Calculated properties

crystal, symmetry, method, result
Sm3Co2Ge3, Cmcm, r2SCAN meta-GGA, elastic constant (C44) 42.1 GPa; elastic constant (C55) 61.2 GPa; elastic constant (C66) 64.8 GPa
Cu2Ag5Au4, P2/m, r2SCAN meta-GGA, mean Bader basin volume (Cu) 11.2 Å³; mean Bader basin volume (Ag) 17.0 Å³; mean Bader basin volume (Au) 19.2 Å³
Ni5Al3Si2, Cmcm, r2SCAN meta-GGA, interband ε2 (0.5 eV) 41; interband ε2 (0.75 eV) 35; interband ε2 (1 eV) 30; interband ε2 (1.25 eV) 25; interband ε2 (1.5 eV) 17; interband ε2 (2 eV) 11
LaGaF, R-3m, HSE06 hybrid DFT, calculated band gap 0.51 eV
CdScF5, C2/c, r2SCAN meta-GGA, electron mass (at 6° from the normal to the bc plane) 0.63 m_e; electron mass (at 6° from c) 0.66 m_e; electron mass (along b) 0.70 m_e
HfMnAs2, P-3m1, r2SCAN meta-GGA, magnetisation 0.63 T; spin polarisation at Fermi level 0.0 %
LiSrBiCl6, P-31c, r²SCAN+rVV10, mean Bader charge (Li) 0.93 e; mean Bader charge (Sr) 1.63 e; mean Bader charge (Bi) 1.75 e; mean Bader charge (Cl) -0.72 e
Gd3In5, Cmcm, r2SCAN meta-GGA, shear modulus 25.0 GPa; Young's modulus 66.0 GPa; Poisson ratio 0.32; density 8.24 g/cm³; hydrostatic bulk modulus 60.9 GPa; universal anisotropy index 0.26
AgCdInS3, Cm, r²SCAN+rVV10, electron density of states mass 0.13 m_e; effective density of conduction states at 300 K 1.2e+18 per cm³; distance to the next conduction band 2.44 eV; hole mass 0.81 m_e; hole density of states mass 2.5 m_e; effective density of valence states at 300 K 1e+20 per cm³
Ti4MoN4, I4/m, r2SCAN meta-GGA, nearest neighbours (Ti–N) 2.07 Å; nearest neighbours (Mo–N) 2.14 Å
Sc2FeAuC, P4/mmm, r2SCAN meta-GGA, unscreened plasma energy of free electrons 3.30 eV; least unscreened plasma energy over polarisations 2.98 eV; lowest plasmon 8.65 eV; sunlight absorbed by an opaque piece 49 %; daylight through a 10 nm film 29 %; width of hyperbolic range 0.00 eV
PdAu2Zn, P4/mmm, r2SCAN meta-GGA, mean interband ε2 from 800 to 2500 nm 40